Calculated properties

Task: estimate the DFT-r2SCAN result for F9K3Zn2 (space group P-3m1, No. 164).
Answer: reflectance (450 nm) 4 %, reflectance (550 nm) 1 %, reflectance (633 nm) 9 % and reflectance (650 nm) 11 %

Q: What does r2SCAN+U give for Ba3Cr2NbO9 (space group P-3m1, No. 164)?
A: The electrons per atom (filled shells, O 2p) is 5.1 and the band centre from the Fermi level (filled shells, O 2p) is -2.84 eV.